With PBEsol, we obtain for monoclinic Cd1 Ga4 Se8 Zn1 in C2 a mean electron effective mass of 0.13 electron masses.
With PBE, we obtain for orthorhombic lanthanum indium oxide in Pnma a mean electron effective mass of 0.48 electron masses.
With GLLB-SC, we obtain for monoclinic Ge1 Mg2 N4 Si1 in Pc (strained +4.5% in shear between [100] and [010]) a mean electron effective mass of 0.33 electron masses.
With PBE, we obtain for GeSi3O8 in C2/m (+3% biaxial strain in the (100) plane) a mean electron effective mass of 0.37 electron masses.
With rSCAN, we obtain for monoclinic Cd3 Mg3 Se8 Zn2 in Pm (with the lattice vectors of Mg3Zn2Cd3S8) a mean electron effective mass of 0.13 electron masses.
Calculations on rhombohedral Ge2 O6 Sn1 Ti1 in R3m with PBEsol yield a mean electron effective mass of 1.25 electron masses.
Calculations on LaScY2O6 in R3 with r2SCAN+rVV10 yield a mean electron effective mass of 0.74 electron masses.
Calculations on a nanosheet of Cl2 I2 Mn1 Pb1 (ε_biax = +1.2% in plane) with PBEsol (remark: doubtful) yield a mean electron effective mass of 2.18 electron masses.
With PBE+D3(BJ), we obtain for Ga8SeS7 in P3m1 (remark: doubtful) a mean electron effective mass of 0.64 electron masses.
Experimentally, unstrained CdS (phase not stated) has an electron mass of 0.2 m_e (isotropic). With PBE, we obtain for zinc-blende cadmium monosulfide in F-43m (+1.5% (110) biaxial strain, out-of-plane dimension fixed) a mean electron effective mass of 0.12 electron masses.
With PW91, we obtain for trigonal ordered CdSe0.25Te0.75 in P3m1 (+2% (0001) biaxial strain, out-of-plane dimension fixed) a mean electron effective mass of 0.04 electron masses.
Calculations on tetragonal Ca4 O1 P1 Sb1 in I4mm with PBEsol yield a mean electron effective mass of 0.24 electron masses.
Calculations on Li2TaNbO6 in R3 (-1.2% biaxial strain in the (0001) plane) with PBE (remark: doubtful) yield a mean electron effective mass of 2.46 electron masses.
With PBEsol, we obtain for Sn2WSiO8 in R3m (at 1 GPa) a mean electron effective mass of 0.68 electron masses.
With PBE, we obtain for CsNaPb2I6 in P4/mmm a mean electron effective mass of 0.17 electron masses.
Calculations on a nanosheet of Ca1 H4 O4 Zn1 (ε_biax = +1% in plane) with PBE yield a mean electron effective mass of 0.61 electron masses.